Relaxed structures from a DFT study of a neutral Bi atom on P's site in H-covered GaP(001)-2×2

They can include metastable forms and reference structures, such as a clean host or a free molecule. Learned potentials proposed many of the starting structures, and made any amorphous part.

A slab (BiGa56H16P63), relaxed in r2SCAN+rVV10 with the first 28 atoms held:
136
Lattice="10.8736 0 0 0 10.8736 0 0 0 32.5" pbc="T T F"
H 0.59 0.59 6
H 6.027 0.59 6
H 2.128 2.128 6
H 7.565 2.128 6
H 4.846 4.846 6
H 10.283 4.846 6
H 0.59 6.027 6
H 6.027 6.027 6
H 2.128 7.565 6
H 7.565 7.565 6
H 4.846 10.283 6
H 10.283 10.283 6
P 1.359 1.359 6.929
P 6.796 1.359 6.929
P 4.078 4.078 6.929
P 9.514 4.078 6.929
P 1.359 6.796 6.929
P 6.796 6.796 6.929
P 4.078 9.514 6.929
P 9.514 9.514 6.929
Ga 2.718 0 8.288
Ga 8.155 0 8.288
Ga 0 2.718 8.288
Ga 5.437 2.718 8.288
Ga 2.718 5.437 8.288
Ga 8.155 5.437 8.288
Ga 0 8.155 8.288
Ga 5.437 8.155 8.288
P 4.071 1.39 9.646
P 9.504 1.394 9.646
P 1.39 4.071 9.646
P 6.831 4.068 9.646
P 4.068 6.831 9.646
P 9.508 6.827 9.646
P 1.394 9.505 9.646
P 6.827 9.508 9.646
Ga 0.027 0.028 10.974
Ga 5.464 0.027 10.987
Ga 2.776 2.776 11.027
Ga 8.212 2.776 11.039
Ga 0.028 5.464 10.987
Ga 5.465 5.464 10.975
Ga 2.776 8.213 11.039
Ga 8.212 8.212 11.027
P 1.393 1.393 12.339
P 6.83 6.83 12.34
P 6.83 1.392 12.358
P 4.128 4.128 12.374
P 9.565 4.128 12.392
P 1.393 6.83 12.358
P 4.128 9.565 12.392
P 9.565 9.565 12.373
Ga 8.197 0.04 13.725
Ga 2.746 0.055 13.724
Ga 0.054 2.746 13.725
Ga 5.476 2.758 13.725
Ga 2.76 5.478 13.725
Ga 8.184 5.492 13.725
Ga 0.039 8.197 13.725
Ga 5.49 8.183 13.725
P 4.104 1.413 15.086
P 9.565 1.391 15.084
P 1.414 4.105 15.084
P 6.829 4.126 15.081
P 4.126 6.829 15.085
P 9.542 6.852 15.086
P 6.851 9.541 15.084
P 1.39 9.565 15.082
Ga 5.475 0.036 16.408
Ga 8.199 2.762 16.412
Ga 0.042 5.477 16.408
Ga 2.759 8.201 16.414
Ga 0.04 0.038 16.473
Ga 2.761 2.763 16.48
Ga 5.478 5.474 16.467
Ga 8.197 8.2 16.48
P 1.398 1.4 17.848
P 6.835 1.4 17.751
P 4.124 4.121 17.848
P 9.556 4.121 17.756
P 1.401 6.838 17.756
P 6.835 6.833 17.843
P 4.119 9.555 17.761
P 9.557 9.558 17.852
Ga 2.797 0.014 19.164
Ga 8.16 0.079 19.16
Ga 5.512 2.724 19.16
Ga 0.005 2.794 19.16
Ga 8.231 5.446 19.16
Ga 2.739 5.52 19.161
Ga 0.07 8.158 19.164
Ga 5.438 8.216 19.161
P 4.173 1.357 20.529
P 9.49 1.466 20.524
P 6.889 4.067 20.519
P 1.359 4.176 20.504
P 9.599 6.783 20.529
P 4.076 6.88 20.547
P 1.457 9.499 20.511
P 6.781 9.598 20.504
Ga 0.04 0.042 21.7
Ga 2.767 2.786 21.735
Ga 8.17 8.19 21.735
Ga 5.495 5.46 21.759
Ga 5.482 0.02 22.006
Ga 8.179 2.777 22.037
Ga 0.062 5.474 22.006
Ga 2.755 8.202 22.031
P 1.394 1.406 22.991
P 9.55 9.563 22.992
P 4.127 4.121 23.073
P 6.835 6.829 23.073
P 6.832 1.371 23.448
P 9.585 4.124 23.449
P 1.393 6.835 23.451
P 4.122 9.564 23.452
Ga 2.658 0.23 24.559
Ga 0.116 2.544 24.582
Ga 5.178 2.662 24.587
Ga 2.966 5.448 24.638
Ga 8.295 5.779 24.586
Ga 5.509 7.99 24.638
Ga 10.727 8.298 24.56
Ga 8.412 10.841 24.582
P 2.03 3.472 25.719
P 7.484 8.927 25.72
P 0.758 10.198 25.689
P 10.065 0.891 26.002
P 3.533 1.837 26.029
Bi 6.27 4.687 26.045
P 9.119 7.424 26.029
P 4.398 6.558 26.124
H 1.106 9.85 27.013
H 1.674 3.77 27.055
H 7.185 9.283 27.056
H 6.519 4.433 27.792

A slab (BiGa56H16P63), relaxed in r2SCAN+rVV10 with the first 28 atoms held:
136
Lattice="10.8736 0 0 0 10.8736 0 0 0 32.5" pbc="T T F"
H 0.59 0.59 6
H 6.027 0.59 6
H 2.128 2.128 6
H 7.565 2.128 6
H 4.846 4.846 6
H 10.283 4.846 6
H 0.59 6.027 6
H 6.027 6.027 6
H 2.128 7.565 6
H 7.565 7.565 6
H 4.846 10.283 6
H 10.283 10.283 6
P 1.359 1.359 6.929
P 6.796 1.359 6.929
P 4.078 4.078 6.929
P 9.514 4.078 6.929
P 1.359 6.796 6.929
P 6.796 6.796 6.929
P 4.078 9.514 6.929
P 9.514 9.514 6.929
Ga 2.718 0 8.288
Ga 8.155 0 8.288
Ga 0 2.718 8.288
Ga 5.437 2.718 8.288
Ga 2.718 5.437 8.288
Ga 8.155 5.437 8.288
Ga 0 8.155 8.288
Ga 5.437 8.155 8.288
P 4.071 1.39 9.646
P 9.505 1.394 9.646
P 1.39 4.071 9.646
P 6.831 4.068 9.646
P 4.068 6.831 9.646
P 9.508 6.827 9.646
P 1.394 9.504 9.646
P 6.827 9.508 9.646
Ga 0.028 0.027 10.974
Ga 5.465 0.028 10.987
Ga 2.776 2.776 11.027
Ga 8.212 2.776 11.039
Ga 0.028 5.464 10.987
Ga 5.464 5.464 10.975
Ga 2.776 8.212 11.039
Ga 8.212 8.212 11.027
P 1.393 1.393 12.339
P 6.829 6.83 12.34
P 6.83 1.393 12.358
P 4.128 4.128 12.374
P 9.565 4.128 12.392
P 1.393 6.83 12.358
P 4.128 9.565 12.392
P 9.565 9.565 12.373
Ga 8.198 0.04 13.725
Ga 2.746 0.055 13.725
Ga 0.054 2.745 13.725
Ga 5.477 2.759 13.725
Ga 2.759 5.477 13.725
Ga 8.183 5.491 13.725
Ga 0.039 8.197 13.725
Ga 5.49 8.183 13.725
P 4.105 1.414 15.085
P 9.565 1.39 15.085
P 1.414 4.104 15.084
P 6.83 4.126 15.083
P 4.126 6.83 15.084
P 9.541 6.851 15.085
P 6.851 9.542 15.084
P 1.391 9.565 15.083
Ga 5.477 0.04 16.407
Ga 8.2 2.76 16.415
Ga 0.039 5.474 16.407
Ga 2.759 8.201 16.415
Ga 0.04 0.038 16.474
Ga 2.762 2.763 16.479
Ga 5.476 5.476 16.468
Ga 8.197 8.199 16.479
P 1.401 1.399 17.847
P 6.836 1.399 17.755
P 4.122 4.123 17.848
P 9.557 4.12 17.76
P 1.398 6.835 17.753
P 6.834 6.834 17.844
P 4.121 9.558 17.758
P 9.557 9.556 17.852
Ga 2.8 0.015 19.163
Ga 8.163 0.075 19.162
Ga 5.513 2.729 19.161
Ga 0.01 2.792 19.162
Ga 8.226 5.444 19.161
Ga 2.731 5.519 19.159
Ga 0.07 8.154 19.163
Ga 5.439 8.223 19.16
P 4.176 1.36 20.527
P 9.498 1.458 20.522
P 6.884 4.072 20.525
P 1.359 4.173 20.512
P 9.596 6.78 20.527
P 4.066 6.89 20.533
P 1.463 9.493 20.507
P 6.784 9.597 20.512
Ga 0.05 0.032 21.698
Ga 2.774 2.785 21.742
Ga 5.477 5.478 21.748
Ga 8.172 8.183 21.742
Ga 5.489 0.035 22.008
Ga 8.186 2.77 22.029
Ga 0.048 5.466 22.008
Ga 2.755 8.201 22.035
P 1.402 1.395 22.993
P 9.561 9.554 22.993
P 4.127 4.138 23.07
P 6.819 6.829 23.07
P 6.84 1.383 23.448
P 9.573 4.116 23.449
P 1.381 6.831 23.448
P 4.125 9.575 23.448
Ga 2.695 0.259 24.572
Ga 0.094 2.518 24.568
Ga 5.286 2.797 24.606
Ga 2.89 5.39 24.624
Ga 8.159 5.671 24.606
Ga 5.566 8.066 24.624
Ga 10.697 8.261 24.573
Ga 8.438 10.862 24.568
P 1.993 3.437 25.694
P 7.519 8.963 25.694
P 0.771 10.185 25.691
P 6.405 4.551 25.781
P 10.076 0.88 26.006
P 3.593 1.904 26.012
P 9.052 7.363 26.012
Bi 4.583 6.373 26.51
H 1.654 3.772 27.025
H 6.887 4.069 27.022
H 7.184 9.302 27.025
H 1.106 9.851 27.024

A slab (BiGa56H16P63), relaxed in r2SCAN+rVV10 with the first 28 atoms held:
136
Lattice="10.8736 0 0 0 10.8736 0 0 0 32.5" pbc="T T F"
H 0.59 0.59 6
H 6.027 0.59 6
H 2.128 2.128 6
H 7.565 2.128 6
H 4.846 4.846 6
H 10.283 4.846 6
H 0.59 6.027 6
H 6.027 6.027 6
H 2.128 7.565 6
H 7.565 7.565 6
H 4.846 10.283 6
H 10.283 10.283 6
P 1.359 1.359 6.929
P 6.796 1.359 6.929
P 4.078 4.078 6.929
P 9.514 4.078 6.929
P 1.359 6.796 6.929
P 6.796 6.796 6.929
P 4.078 9.514 6.929
P 9.514 9.514 6.929
Ga 2.718 0 8.288
Ga 8.155 0 8.288
Ga 0 2.718 8.288
Ga 5.437 2.718 8.288
Ga 2.718 5.437 8.288
Ga 8.155 5.437 8.288
Ga 0 8.155 8.288
Ga 5.437 8.155 8.288
P 4.072 1.389 9.646
P 9.504 1.395 9.646
P 1.389 4.072 9.646
P 6.832 4.067 9.646
P 4.067 6.832 9.646
P 9.509 6.826 9.646
P 1.395 9.504 9.646
P 6.826 9.509 9.646
Ga 0.028 0.028 10.973
Ga 5.464 0.027 10.99
Ga 2.773 2.773 11.024
Ga 8.213 2.776 11.041
Ga 0.028 5.464 10.99
Ga 5.467 5.467 10.971
Ga 2.776 8.213 11.042
Ga 8.212 8.212 11.026
P 1.392 1.392 12.34
P 6.83 6.831 12.34
P 6.829 1.394 12.361
P 4.128 4.128 12.363
P 9.565 4.128 12.397
P 1.394 6.829 12.361
P 4.128 9.565 12.397
P 9.565 9.565 12.369
Ga 8.2 0.038 13.723
Ga 2.744 0.055 13.729
Ga 0.054 2.743 13.728
Ga 5.471 2.766 13.72
Ga 2.766 5.471 13.72
Ga 8.183 5.493 13.728
Ga 0.037 8.199 13.723
Ga 5.493 8.182 13.729
P 4.101 1.424 15.083
P 9.564 1.386 15.087
P 1.423 4.101 15.081
P 6.819 4.131 15.081
P 4.131 6.818 15.083
P 9.542 6.856 15.087
P 6.856 9.542 15.085
P 1.386 9.564 15.086
Ga 5.481 0.053 16.394
Ga 8.185 2.759 16.401
Ga 0.053 5.479 16.395
Ga 2.757 8.185 16.401
Ga 0.037 0.036 16.484
Ga 2.758 2.759 16.492
Ga 5.48 5.478 16.487
Ga 8.201 8.202 16.49
P 9.557 4.12 17.717
P 4.12 9.557 17.715
P 6.835 1.402 17.76
P 1.401 6.833 17.76
P 1.394 1.394 17.864
P 4.12 4.12 17.866
P 6.842 6.842 17.864
P 9.557 9.557 17.873
Ga 10.837 2.794 19.146
Ga 8.275 5.444 19.146
Ga 5.438 8.269 19.144
Ga 2.8 10.843 19.144
Ga 8.159 0.086 19.18
Ga 5.509 2.724 19.176
Ga 2.728 5.514 19.176
Ga 0.079 8.152 19.18
P 4.178 1.292 20.507
P 6.941 4.064 20.495
P 1.298 4.173 20.495
P 4.06 6.946 20.506
P 1.461 9.49 20.538
P 6.778 9.621 20.538
P 9.489 1.461 20.555
P 9.622 6.777 20.555
Ga 2.608 2.61 21.594
Ga 5.63 5.628 21.593
Ga 0.029 0.015 21.738
Ga 8.209 8.223 21.738
Ga 5.485 0.036 22.082
Ga 8.181 2.775 22.082
Ga 0.057 5.463 22.082
Ga 2.753 8.202 22.083
Bi 4.119 4.119 23.029
P 9.556 9.556 23.035
P 1.364 1.357 23.05
P 6.874 6.881 23.05
P 6.85 1.388 23.549
P 9.556 4.119 23.514
P 1.388 6.85 23.549
P 4.119 9.556 23.516
Ga 2.692 0.258 24.643
Ga 0.116 2.546 24.634
Ga 8.122 5.692 24.634
Ga 5.546 7.98 24.643
Ga 10.68 8.271 24.618
Ga 8.432 10.841 24.618
Ga 5.343 2.724 24.862
Ga 2.895 5.514 24.862
P 7.478 8.929 25.742
P 0.76 10.183 25.743
P 2.002 3.478 25.85
P 6.236 4.76 25.85
P 10.073 0.883 26.051
P 9.038 7.355 26.051
P 3.554 1.865 26.164
P 4.685 6.373 26.164
H 7.144 9.27 27.074
H 1.094 9.842 27.074
H 1.571 3.651 27.188
H 6.667 4.587 27.188

A slab (BiGa56H16P63), relaxed in r2SCAN+rVV10 with the first 28 atoms held:
136
Lattice="10.8736 0 0 0 10.8736 0 0 0 32.5" pbc="T T F"
H 0.59 0.59 6
H 6.027 0.59 6
H 2.128 2.128 6
H 7.565 2.128 6
H 4.846 4.846 6
H 10.283 4.846 6
H 0.59 6.027 6
H 6.027 6.027 6
H 2.128 7.565 6
H 7.565 7.565 6
H 4.846 10.283 6
H 10.283 10.283 6
P 1.359 1.359 6.929
P 6.796 1.359 6.929
P 4.078 4.078 6.929
P 9.514 4.078 6.929
P 1.359 6.796 6.929
P 6.796 6.796 6.929
P 4.078 9.514 6.929
P 9.514 9.514 6.929
Ga 2.718 0 8.288
Ga 8.155 0 8.288
Ga 0 2.718 8.288
Ga 5.437 2.718 8.288
Ga 2.718 5.437 8.288
Ga 8.155 5.437 8.288
Ga 0 8.155 8.288
Ga 5.437 8.155 8.288
P 4.071 1.39 9.646
P 9.505 1.394 9.646
P 1.39 4.071 9.646
P 6.831 4.068 9.646
P 4.068 6.83 9.646
P 9.508 6.827 9.646
P 1.394 9.505 9.646
P 6.827 9.508 9.646
Ga 0.028 0.028 10.976
Ga 5.463 0.026 10.985
Ga 2.775 2.775 11.028
Ga 8.213 2.777 11.037
Ga 0.027 5.464 10.986
Ga 5.465 5.464 10.976
Ga 2.776 8.213 11.038
Ga 8.212 8.212 11.028
P 1.393 1.393 12.342
P 6.83 6.83 12.342
P 6.83 1.393 12.352
P 4.128 4.128 12.375
P 9.565 4.128 12.393
P 1.393 6.83 12.355
P 4.128 9.565 12.393
P 9.564 9.565 12.375
Ga 8.194 0.044 13.722
Ga 2.746 0.053 13.727
Ga 0.053 2.747 13.727
Ga 5.48 2.756 13.722
Ga 2.759 5.479 13.724
Ga 8.184 5.491 13.727
Ga 0.041 8.195 13.724
Ga 5.489 8.183 13.727
P 4.11 1.413 15.084
P 9.559 1.392 15.084
P 1.414 4.108 15.084
P 6.83 4.122 15.082
P 4.124 6.828 15.086
P 9.544 6.851 15.086
P 6.849 9.547 15.082
P 1.391 9.561 15.084
Ga 5.474 0.036 16.415
Ga 8.2 2.764 16.421
Ga 0.041 5.476 16.414
Ga 2.76 8.198 16.421
Ga 0.033 0.035 16.466
Ga 2.768 2.766 16.472
Ga 5.475 5.468 16.466
Ga 8.2 8.207 16.472
P 1.4 1.4 17.822
P 6.836 1.399 17.76
P 9.559 4.122 17.769
P 1.399 6.836 17.766
P 6.836 6.836 17.822
P 4.117 9.554 17.768
P 4.119 4.121 17.856
P 9.557 9.555 17.856
Ga 2.773 0.016 19.151
Ga 8.164 0.079 19.167
Ga 5.51 2.722 19.167
Ga 0.028 2.785 19.151
Ga 2.729 5.516 19.176
Ga 8.228 5.472 19.152
Ga 0.072 8.159 19.176
Ga 5.446 8.203 19.152
P 4.141 1.353 20.514
P 9.533 1.448 20.514
P 6.884 4.099 20.499
P 1.352 4.167 20.528
P 9.607 6.785 20.547
P 4.067 6.89 20.546
P 1.449 9.507 20.528
P 6.791 9.575 20.499
Ga 0.044 0.03 21.764
Ga 2.756 2.771 21.764
Ga 5.476 5.47 21.763
Ga 8.199 8.205 21.764
Ga 8.288 2.868 21.942
Ga 5.387 10.807 21.941
Ga 0.062 5.473 22.044
Ga 2.739 8.202 22.044
P 1.4 1.4 23.049
P 6.837 6.837 23.046
P 4.09 4.147 23.081
P 9.585 9.528 23.081
P 9.578 4.129 23.48
P 1.4 6.837 23.459
P 4.097 9.545 23.48
Bi 6.837 1.4 23.626
Ga 2.717 0.285 24.626
Ga 0.085 2.516 24.627
Ga 2.936 5.466 24.625
Ga 8.116 5.666 24.614
Ga 5.559 8.009 24.614
Ga 10.738 8.209 24.625
Ga 5.096 2.976 24.837
Ga 8.579 10.699 24.837
P 0.874 10.11 25.75
P 1.928 3.564 25.75
P 6.137 4.871 25.826
P 7.537 8.804 25.826
P 4.563 6.436 26.057
P 9.111 7.24 26.056
P 10.225 0.82 26.154
P 3.45 1.98 26.154
H 1.525 3.92 27.059
H 1.278 9.754 27.058
H 6.483 4.588 27.168
H 7.191 9.087 27.167

A slab (BiGa56H16P63), relaxed in r2SCAN+rVV10 with the first 28 atoms held:
136
Lattice="10.8736 0 0 0 10.8736 0 0 0 32.5" pbc="T T F"
H 0.59 0.59 6
H 6.027 0.59 6
H 2.128 2.128 6
H 7.565 2.128 6
H 4.846 4.846 6
H 10.283 4.846 6
H 0.59 6.027 6
H 6.027 6.027 6
H 2.128 7.565 6
H 7.565 7.565 6
H 4.846 10.283 6
H 10.283 10.283 6
P 1.359 1.359 6.929
P 6.796 1.359 6.929
P 4.078 4.078 6.929
P 9.514 4.078 6.929
P 1.359 6.796 6.929
P 6.796 6.796 6.929
P 4.078 9.514 6.929
P 9.514 9.514 6.929
Ga 2.718 0 8.288
Ga 8.155 0 8.288
Ga 0 2.718 8.288
Ga 5.437 2.718 8.288
Ga 2.718 5.437 8.288
Ga 8.155 5.437 8.288
Ga 0 8.155 8.288
Ga 5.437 8.155 8.288
P 4.071 1.39 9.647
P 9.504 1.394 9.647
P 1.39 4.072 9.648
P 6.831 4.067 9.64
P 4.068 6.83 9.646
P 9.509 6.828 9.647
P 1.394 9.504 9.644
P 6.827 9.509 9.648
Ga 0.029 0.026 10.973
Ga 5.463 0.027 10.991
Ga 2.775 2.774 11.03
Ga 8.209 2.779 11.036
Ga 0.028 5.466 10.991
Ga 5.468 5.46 10.969
Ga 2.774 8.214 11.038
Ga 8.213 8.213 11.03
P 1.391 1.39 12.341
P 6.831 6.822 12.336
P 6.828 1.4 12.357
P 4.136 4.126 12.37
P 9.558 4.13 12.391
P 1.395 6.833 12.361
P 4.125 9.563 12.395
P 9.568 9.567 12.375
Ga 2.743 0.052 13.732
Ga 8.2 0.051 13.718
Ga 0.043 2.742 13.718
Ga 5.474 2.759 13.734
Ga 2.773 5.48 13.716
Ga 8.184 5.494 13.734
Ga 0.042 8.2 13.732
Ga 5.488 8.169 13.716
P 1.417 4.104 15.049
P 6.852 9.538 15.049
P 4.1 1.411 15.094
P 9.562 1.393 15.095
P 6.827 4.129 15.095
P 4.129 6.826 15.095
P 9.544 6.856 15.094
P 1.39 9.565 15.1
Ga 5.477 0.006 16.386
Ga 8.194 2.766 16.429
Ga 0.072 5.474 16.386
Ga 2.763 8.197 16.431
Ga 0.036 0.042 16.493
Ga 2.729 2.764 16.466
Ga 5.479 5.473 16.49
Ga 8.197 8.232 16.466
P 6.835 1.35 17.73
P 9.606 4.121 17.735
P 4.075 4.118 17.836
P 1.398 6.837 17.772
P 6.838 6.882 17.832
P 4.118 9.558 17.777
P 1.393 1.402 17.873
P 9.555 9.563 17.877
Ga 5.372 2.582 19.056
Ga 8.372 5.586 19.056
Ga 8.162 0.083 19.203
Ga 0.001 2.792 19.203
Ga 2.716 5.516 19.195
Ga 0.093 8.18 19.194
Ga 5.441 8.238 19.196
Ga 2.775 10.865 19.194
P 4.135 1.304 20.574
P 9.527 1.429 20.59
Bi 6.91 4.046 20.559
P 1.345 4.171 20.558
P 9.652 6.821 20.574
P 4.01 6.946 20.562
P 1.453 9.503 20.562
P 6.785 9.611 20.558
Ga 0.062 0.02 21.781
Ga 2.751 2.763 21.773
Ga 8.193 8.205 21.773
Ga 5.343 5.613 21.889
Ga 5.495 0.025 22.087
Ga 0.057 5.46 22.087
Ga 2.73 8.227 22.095
Ga 8.321 2.636 22.258
P 1.402 1.403 23.081
P 4.073 4.123 23.112
P 6.833 6.883 23.111
P 9.553 9.554 23.082
P 1.4 6.831 23.534
P 4.125 9.556 23.534
P 6.843 1.343 23.595
P 9.613 4.114 23.595
Ga 2.706 0.26 24.653
Ga 0.148 2.533 24.709
Ga 5.267 2.827 24.66
Ga 2.948 5.4 24.705
Ga 8.129 5.689 24.66
Ga 5.556 8.008 24.704
Ga 10.696 8.25 24.653
Ga 8.423 10.808 24.71
P 2.055 3.461 25.842
P 6.202 4.754 25.775
P 7.495 8.9 25.842
P 0.787 10.169 25.77
P 10.095 0.861 26.105
P 3.632 1.895 26.094
P 4.633 6.323 26.091
P 9.062 7.324 26.094
H 6.541 4.416 27.106
H 1.133 9.823 27.097
H 1.715 3.752 27.184
H 7.204 9.241 27.184

A slab (BiGa56H16P63), relaxed in r2SCAN+rVV10 with the first 28 atoms held:
136
Lattice="10.8736 0 0 0 10.8736 0 0 0 32.5" pbc="T T F"
H 0.59 0.59 6
H 6.027 0.59 6
H 2.128 2.128 6
H 7.565 2.128 6
H 4.846 4.846 6
H 10.283 4.846 6
H 0.59 6.027 6
H 6.027 6.027 6
H 2.128 7.565 6
H 7.565 7.565 6
H 4.846 10.283 6
H 10.283 10.283 6
P 1.359 1.359 6.929
P 6.796 1.359 6.929
P 4.078 4.078 6.929
P 9.514 4.078 6.929
P 1.359 6.796 6.929
P 6.796 6.796 6.929
P 4.078 9.514 6.929
P 9.514 9.514 6.929
Ga 2.718 0 8.288
Ga 8.155 0 8.288
Ga 0 2.718 8.288
Ga 5.437 2.718 8.288
Ga 2.718 5.437 8.288
Ga 8.155 5.437 8.288
Ga 0 8.155 8.288
Ga 5.437 8.155 8.288
P 4.072 1.39 9.648
P 9.504 1.394 9.644
P 1.39 4.071 9.647
P 6.831 4.068 9.646
P 4.067 6.831 9.64
P 9.509 6.827 9.648
P 1.394 9.504 9.647
P 6.828 9.509 9.647
Ga 0.026 0.029 10.973
Ga 5.466 0.028 10.99
Ga 2.775 2.775 11.03
Ga 8.214 2.775 11.038
Ga 0.028 5.463 10.99
Ga 5.461 5.468 10.969
Ga 2.779 8.21 11.036
Ga 8.213 8.213 11.03
P 1.39 1.391 12.34
P 6.822 6.831 12.336
P 6.833 1.395 12.361
P 4.127 4.136 12.37
P 9.564 4.125 12.395
P 1.4 6.828 12.357
P 4.13 9.558 12.392
P 9.567 9.568 12.375
Ga 2.743 0.044 13.718
Ga 8.201 0.042 13.732
Ga 0.052 2.742 13.732
Ga 5.479 2.773 13.717
Ga 2.76 5.474 13.734
Ga 8.17 5.488 13.716
Ga 0.051 8.199 13.718
Ga 5.493 8.183 13.734
P 4.103 1.418 15.052
P 9.566 1.39 15.101
P 1.411 4.1 15.092
P 6.827 4.129 15.094
P 4.129 6.826 15.096
P 9.538 6.852 15.052
P 6.855 9.545 15.092
P 1.393 9.562 15.093
Ga 5.476 0.071 16.386
Ga 8.196 2.764 16.431
Ga 0.007 5.476 16.387
Ga 2.765 8.195 16.428
Ga 0.044 0.035 16.492
Ga 2.761 2.732 16.467
Ga 5.475 5.477 16.489
Ga 8.229 8.199 16.467
P 1.351 6.836 17.73
P 4.12 9.605 17.735
P 6.838 1.398 17.772
P 4.119 4.076 17.837
P 9.558 4.118 17.777
P 6.881 6.838 17.832
P 1.401 1.394 17.873
P 9.563 9.556 17.878
Ga 2.591 5.382 19.058
Ga 5.577 8.364 19.058
Ga 2.798 0.007 19.202
Ga 8.186 0.099 19.195
Ga 5.511 2.71 19.194
Ga 10.859 2.769 19.196
Ga 8.245 5.447 19.194
Ga 0.078 8.157 19.202
P 6.945 4.011 20.546
P 4.174 1.342 20.57
P 9.5 1.456 20.58
P 1.307 4.133 20.559
P 9.615 6.782 20.57
Bi 4.041 6.916 20.584
P 1.426 9.531 20.574
P 6.823 9.649 20.559
Ga 0.028 0.054 21.784
Ga 2.757 2.759 21.77
Ga 8.198 8.2 21.77
Ga 5.623 5.332 21.886
Ga 5.479 0.037 22.087
Ga 8.206 2.751 22.098
Ga 0.045 5.476 22.087
Ga 2.61 8.347 22.263
P 1.406 1.403 23.083
P 4.125 4.074 23.107
P 6.882 6.832 23.106
P 9.553 9.55 23.084
P 6.826 1.402 23.536
P 9.555 4.13 23.537
P 1.344 6.843 23.593
P 4.113 9.612 23.594
Ga 2.688 0.302 24.714
Ga 0.106 2.554 24.653
Ga 5.241 2.799 24.706
Ga 2.98 5.417 24.652
Ga 8.157 5.715 24.706
Ga 5.539 7.976 24.652
Ga 10.655 8.269 24.714
Ga 8.402 10.85 24.653
P 2.017 3.511 25.788
P 6.209 4.747 25.78
P 7.445 8.94 25.788
P 0.75 10.206 25.792
P 10.053 0.903 26.074
P 4.637 6.32 26.077
P 3.573 1.943 26.156
P 9.013 7.384 26.156
H 1.662 3.878 27.106
H 6.531 4.425 27.119
H 7.077 9.296 27.106
H 1.074 9.883 27.131

A slab (BiGa56H16P63), relaxed in r2SCAN+rVV10 with the first 28 atoms held:
136
Lattice="10.8736 0 0 0 10.8736 0 0 0 32.5" pbc="T T F"
H 0.59 0.59 6
H 6.027 0.59 6
H 2.128 2.128 6
H 7.565 2.128 6
H 4.846 4.846 6
H 10.283 4.846 6
H 0.59 6.027 6
H 6.027 6.027 6
H 2.128 7.565 6
H 7.565 7.565 6
H 4.846 10.283 6
H 10.283 10.283 6
P 1.359 1.359 6.929
P 6.796 1.359 6.929
P 4.078 4.078 6.929
P 9.514 4.078 6.929
P 1.359 6.796 6.929
P 6.796 6.796 6.929
P 4.078 9.514 6.929
P 9.514 9.514 6.929
Ga 2.718 0 8.288
Ga 8.155 0 8.288
Ga 0 2.718 8.288
Ga 5.437 2.718 8.288
Ga 2.718 5.437 8.288
Ga 8.155 5.437 8.288
Ga 0 8.155 8.288
Ga 5.437 8.155 8.288
P 4.07 1.395 9.645
P 9.504 1.392 9.647
P 1.395 4.07 9.645
P 6.826 4.07 9.645
P 4.07 6.826 9.645
P 9.509 6.829 9.647
P 1.392 9.504 9.647
P 6.829 9.509 9.647
Ga 0.025 0.025 10.98
Ga 5.467 0.038 10.98
Ga 2.774 2.774 11.035
Ga 8.202 2.773 11.033
Ga 0.038 5.467 10.98
Ga 5.467 5.466 10.983
Ga 2.773 8.202 11.033
Ga 8.215 8.215 11.033
P 1.389 1.389 12.347
P 6.834 6.834 12.348
P 6.828 1.395 12.368
P 4.128 4.128 12.384
P 9.565 4.128 12.363
P 1.395 6.828 12.368
P 4.128 9.565 12.363
P 9.565 9.565 12.389
Ga 2.747 0.025 13.71
Ga 8.194 0.043 13.743
Ga 0.024 2.746 13.71
Ga 5.474 2.763 13.74
Ga 2.763 5.474 13.74
Ga 8.213 5.491 13.71
Ga 0.042 8.194 13.743
Ga 5.49 8.213 13.71
P 4.103 1.371 15.067
P 9.562 1.391 15.107
P 1.37 4.103 15.066
P 6.872 4.129 15.065
P 4.129 6.872 15.067
P 9.544 6.851 15.107
P 6.85 9.544 15.105
P 1.392 9.562 15.105
Ga 5.475 0.035 16.443
Ga 2.63 2.632 16.384
Ga 8.202 2.764 16.449
Ga 0.036 5.474 16.443
Ga 5.608 5.606 16.376
Ga 2.763 8.203 16.45
Ga 0.021 0.019 16.505
Ga 8.217 8.219 16.511
P 6.877 1.359 17.796
P 9.557 4.12 17.8
P 1.359 6.877 17.797
P 4.12 9.557 17.8
P 1.36 1.36 17.892
Bi 4.12 4.121 17.924
P 6.876 6.876 17.891
P 9.557 9.557 17.898
Ga 2.798 0.003 19.215
Ga 8.186 0.059 19.222
Ga 10.871 2.792 19.214
Ga 8.24 5.446 19.214
Ga 0.053 8.179 19.222
Ga 5.44 8.235 19.215
Ga 5.658 2.573 19.363
Ga 2.58 5.665 19.363
P 4.177 1.293 20.641
P 9.5 1.46 20.597
P 6.942 4.063 20.625
P 1.296 4.175 20.625
P 9.611 6.779 20.597
P 4.061 6.947 20.641
P 1.456 9.503 20.583
P 6.782 9.609 20.583
Ga 0.049 0.042 21.791
Ga 2.759 2.767 21.788
Ga 5.479 5.472 21.788
Ga 8.189 8.197 21.792
Ga 8.22 2.775 22.143
Ga 0.018 5.464 22.142
Ga 2.753 8.241 22.142
Ga 5.485 10.871 22.141
P 1.404 1.404 23.091
P 4.119 4.119 23.083
P 6.834 6.835 23.091
P 9.556 9.556 23.082
P 6.842 1.396 23.547
P 1.396 6.842 23.547
P 9.556 4.119 23.597
P 4.119 9.556 23.595
Ga 2.694 0.271 24.687
Ga 0.118 2.54 24.687
Ga 5.262 2.825 24.664
Ga 2.976 5.414 24.664
Ga 8.12 5.699 24.687
Ga 5.545 7.967 24.686
Ga 10.694 8.265 24.669
Ga 8.417 10.847 24.669
P 2.041 3.491 25.792
P 6.198 4.748 25.793
P 7.47 8.924 25.79
P 0.768 10.188 25.791
P 10.072 0.88 26.099
P 3.61 1.926 26.102
P 4.628 6.313 26.101
P 9.04 7.359 26.099
H 1.711 3.838 27.123
H 6.528 4.4 27.123
H 7.137 9.267 27.121
H 1.101 9.845 27.121
